With r²SCAN-D4/SMD//B3LYP-D4, we obtain for aqueous F⁻-assisted H$_{2}$O$_{2}$ oxidation of the Si-Si bond of SiHF$_{2}$-SiH$_{3}$, a cluster model for silicon (3 extra waters included explicitly, relative to the preassociated etchant at 1 M, multistep oxidation path) (remark: this method missed its lab check; the change with temperature is unreliable) a log10 of the Eyring rate constant per bond (s⁻¹) at 80 °C and 1 M preassociated etchant of 7.2.
With ωB97M-V/C-PCM//B3LYP-D4, we obtain for the wet-etch step in which HF in water breaks the Si-O bond of the SiO$_{2}$ cluster model Si(OH)F$_{2}$-OSiH$_{3}$ (explicit solvation by 4 further H2O, 1 mol dm⁻³ etchant, by an associative mechanism) (remark: this method missed its lab check; the change with temperature is unreliable) a log10(k$_{Eyring}$/s⁻¹) per bond at 80 °C with 1 mol/L etchant of 4.0.
Calculations on the Si–Br bond-breaking reaction of Si(SiH$_{3}$)$_{3}$–Br, a cluster model for Si following halogen-based etching, with HF$_{2}$⁻(aq) (explicit solvation by 4 further H2O, 1 mol dm⁻³ etchant, by an associative mechanism) with r²SCAN-D4/SMD//B3LYP-D4 (remark: this method missed its lab check; the change with temperature is unreliable; rough, as its top isn't a saddle) yield a log10(k$_{Eyring}$/s⁻¹) per bond at 80 °C with 1 mol/L etchant of 8.1.
Calculations on the NH$_{3}$-assisted hydrolysis of the Si–Si bond in the silicon cluster model SiH(SiH$_{3}$)F-SiH$_{3}$ in aqueous solution (explicit solvation by 3 further H2O, 1 mol dm⁻³ etchant, by an associative mechanism) with DLPNO-CCSD(T)/CBS//B3LYP-D4 plus ωB97M-V/SMD solvation (remark: this method missed its lab check; the change with temperature is unreliable) yield a log10(k$_{Eyring}$/s⁻¹) per bond at 80 °C with 1 mol/L etchant of 2.6.